DFT results

formula & symmetry & system & functional & average bond length from Zr to its 4 closest atoms [Å] \\
\hline
ordered Hf$_{0.5}$Zr$_{0.5}$O$_2$ & Pmmn, #59 & superlattice, 2/2 stacking & r²SCAN & 2.070 \\